DFT results

L10 titanium monoaluminide by r²SCAN -> work of adhesion to Cu(001) by r2SCAN 3.50 J/m², wetting ratio with Cu(001) by r2SCAN 1.001
tetragonal GaZr in I41/amd by r²SCAN -> work of adhesion to Cu(001) by r2SCAN 2.39 J/m²
tetragonal LuNi2B2C (lutetium nickel borocarbide) in I4/mmm, partner: Cu(001), face: (1 1 0) by r²SCAN -> work of adhesion to Cu(001) by r2SCAN 3.11 J/m², wetting ratio with Cu(001) by r2SCAN 0.89
monoclinic MoLaN3 in C2/c, partner: Cu(001) by r²SCAN -> work of adhesion to Cu(001) by r2SCAN 0.79 J/m²
B33 TiNi in Cmcm, partner: Cu(001), face: (0 1 0) by r²SCAN -> work of adhesion to Cu(001) by r2SCAN 2.94 J/m², wetting ratio with Cu(001) by r2SCAN 0.841, energy of the interface with Cu(001) by r2SCAN 0.68 J/m²
Mn5Si3-type Y5Si3 by r²SCAN -> work of adhesion to Cu(001) by r2SCAN 2.17 J/m²
orthorhombic InTi6Sb in Amm2, partner: Cu(001) by r²SCAN -> work of adhesion to Cu(001) by r2SCAN 2.75 J/m², wetting ratio with Cu(001) by r2SCAN 0.786